* OH-terminated α-cristobalite SiO2(101) with 4.9 single Si-OH groups per nm², band of the bend of SiH bonded to two N and O (the higher in wavenumber of 2 such; one mode per cell) at the reacting site after the step O-SiMe3* + SiH(NMe2)3 → O-SiH(NMe2)2* + SiMe3(NMe2) (earlier: SiMe3(NMe2) binds at O-H and loses NMe2 as HNMe2), slab model with a cell area of 1.6 nm²: PBEsol (remark: not checked against measurements; the product may have lower forms; rough, from few k-points) IR intensity per cell summed over both in-plane directions 280 km/mol